DFT results

At the r2SCAN meta-GGA level, monoclinic Nd5Ir2 [C2/c] shows an electron phonon coupling lambda of 0.76, a three lowest branches share of lambda of 22 %, a superconducting temperature without 4f moments of 2.5 K, a superconducting temperature anisotropic without 4f moments of 2.5 K, a superconducting temperature by McMillan's formula without 4f moments of 2.7 K and a superconducting temperature by Allen and Dynes formula without 4f moments of 2.8 K.